Simulation summary

Compound & Symmetry & System & Functional & Remark & Result & measured \\
\hline
B2 AlNi & Pm$\bar{3}$m & - & r²SCAN & - & density of states within about 0.2 eV of the Fermi level 0.400 states/eV per atom; mean Fermi velocity 7.455 10⁵ m/s; shear modulus (Hill average) 83.25 GPa; Young's modulus (Hill average) 215.9 GPa; elastic constant C11 229.6 GPa; elastic constant C12 150.7 GPa & shear modulus 71.5 GPa (B2, 298 K), Young's modulus 188 GPa (B2, polycrystal, 298 K, stoichiometric), C11 212 GPa, C12 143 GPa (B2, single crystal, 298 K) \\
WMoO$_6$ & P2$_1$/m & -2% biaxial strain parallel to (001) & rVV10 & - & electron effective mass 0.44 electron masses & - \\
simple cubic Bi & Pm$\bar{3}$m & - & GGA-PBE & - & density of states within about 0.2 eV of the Fermi level 0.578 states/eV per atom & - \\
ScAlN$_2$ & I4$_1$/amd & - & RPBE & - & energy relative to the P3m1 structure -8.85 meV/atom & - \\
Al$_2$PAs & R3m & +1.2% biaxial strain parallel to (0001) & GFN1-xTB (tight binding) & without LO-TO splitting & highest zone-center phonon 389 cm⁻¹ & - \\
WRe & Cmmm & -1% biaxial strain parallel to (100) & GGA-PBE & - & density of states within about 0.2 eV of the Fermi level 0.829 states/eV per atom; mean Fermi velocity 6.977 10⁵ m/s; energy relative to the unstrained cell 4.166 meV/atom; mean in-plane stress, positive in tension -4.516 GPa & - \\
Sn$_2$S$_2$SeTe & P3m1 & (0001)-plane biaxial strain: +2%, cell clamped out of plane & PBE+D3(BJ) & - & density of states within about 0.2 eV of the Fermi level 0.231 states/eV per atom; energy relative to the unstrained cell 7.046 meV/atom; mean in-plane stress, positive in tension 2.276 GPa & - \\
Hf$_2$NbO$_6$ & P$\bar{3}$m1 & (0001)-plane biaxial strain: +3%, cell clamped out of plane & r²SCAN & - & calculated band gap 0.00 eV & - \\
InGaPAs & R3m & - & MACE-MPA-0 (machine-learned potential) & - & volume 25.3 Å³ per atom & - \\
zinc-blende ZnSe & F-43m & - & GGA-PBEsol & - & calculated smallest direct gap 1.226 eV & band gap 2.7 eV (p-type) \\
HfZr$_3$O$_8$ & Amm2 & (001)-plane biaxial strain: +1.5%, cell clamped out of plane & HSE06@PBE & - & calculated band gap 5.90 eV & - \\
tetragonal intermetallic SmPd2Ga2 & I4/mmm, #139 & -0.8% axial strain in the [100] direction & r²SCAN & doubtful: the cells may be in different spin or electronic states, so their differences needn't come from the stated change & density of states within about 0.2 eV of the Fermi level 1.081 states/eV per atom; spin polarisation near the Fermi level 46.55 %; largest spin moment on one atom 5.356 μB & - \\
Na6VO5 & Cmcm & - & PBE+U & - & volume 13.0 Å³ per atom & - \\
Ge$_3$Si$_7$ & Imm2 & -1.5% biaxial strain parallel to (001) & revTPSS & doubtful: the gap is so narrow that the bands may be inverted & electron effective mass 0.24 electron masses & - \\
Ga$_2$SeS & P6$_3$mc & (0001)-plane biaxial strain: -1.5%, cell clamped out of plane & r²SCAN+D3(BJ) & - & electron effective mass 0.49 electron masses & - \\
GaAlN2 & P3m1 & +3% uniaxial strain along [0001] & revPBE+D3(BJ) & - & energy relative to the unstrained cell 10.38 meV/atom; uniaxial stress, positive in tension 10.43 GPa & - \\
rock-salt ZnO & - & - & LDA & doubtful: it includes the strain energy of another functional's geometry & energy relative to the wurtzite structure 105.0 meV/atom & - \\
TaMoSeTe$_3$ & - & isolated sheet, uniaxial ΔL/L$_0$ = +0.5% along the in-plane direction orthogonal to a shortest lattice vector & LDA+SOC & - & density of states within about 0.2 eV of the Fermi level 0.722 states/eV per atom & - \\
In2GaAl2P5 & R3m & +1.2% uniaxial strain along [1-100] & HSE & - & calculated band gap 1.92 eV & - \\
Sc$_4$InN$_5$ & R$\bar{3}$m & - & GGA-PBE & - & lattice constant a 3.226 Å; lattice constant c 39.21 Å; density 5.142 g/cm³; mean distance to the nearest neighbour 2.264 Å & - \\
ZrTa$_2$ & I4/mmm & uniaxial strain ∥ [001]: -3% & rSCAN & - & calculated band gap 0.00 eV & - \\
MnMg2In & Fm-3m & - & PW91 & - & density of states within about 0.2 eV of the Fermi level 0.654 states/eV per atom; mean Fermi velocity 5.224 10⁵ m/s; spin polarisation near the Fermi level -47.21 %; largest spin moment on one atom 3.574 μB & - \\
TiPt & Pm$\bar{3}$m & fixed TiFe cell & GGA-PBE & doubtful & mean Fermi velocity 4.639 10⁵ m/s & - \\
Ge2SiC & P3m1 & at 4 GPa & LAK & - & volume 17.9 Å³ per atom & - \\